Within GFN1-xTB (tight binding), ordered Ge<sub>1.5</sub>Si<sub>1.5</sub>C (No. 25) is found to have a volume per atom of 17.1 A^3/atom.

Within HSE06 hybrid DFT, ordered Cd<sub>0.75</sub>Hg<sub>0.25</sub>SbAs (No. 160) is found to have an electronic DOS in a window of about ±0.4 eV centered on the Fermi energy of 0.340 states/eV per atom.

Within LAK, YScIrZn (F-43m) is found to have a formation energy from the elements of -0.72 eV/atom.

TiHf<sub>2</sub>GeC<sub>4</sub> (No. 156) was studied in DFT (PBEsol), where its elastic-constant Debye temperature T<sub>D</sub> equals 342.7 K.

Within HSE06 hybrid DFT, Pt2CuAl2 (P3m1) is found to have a calculated band gap of 0.00 eV.

Bi<sub>4</sub>PbSnZnBe (No. 82) was studied in DFT (PBEsol), where its volume per atom equals 32.7 A^3/atom.

WSi<sub>2</sub>C<sub>3</sub> (No. 44) (+1.5% uniaxial strain along [001]) was studied in r2SCAN meta-GGA, where its length of lattice vector a equals 3.024 angstrom, its length of lattice vector b equals 9.551 angstrom, its lattice constant c equals 4.682 angstrom, its volumetric mass density equals 6.779 g/cm3, its average nearest-neighbor distance ⟨d<sub>NN</sub>⟩ equals 1.907 angstrom and its minimum distance from Si to its nearest neighbors equals 1.879 angstrom.

Within DFT-LDA, ZrHgAg<sub>2</sub>S<sub>2</sub>TeSe (No. 1) (remark: doubtful: it includes the strain energy of another functional's geometry) is found to have a formation energy from the elements of -0.47 eV/atom.